* montroydite (HgO), +0.75% uniaxial strain along [100]: r2SCAN+rVV10 conduction-band effective mass 1.18 m0
* Ti6C5O in C2/m: SevenNet-0 (machine-learned potential) (remark: without LO-TO splitting) top zone-centre optical mode 695 cm⁻¹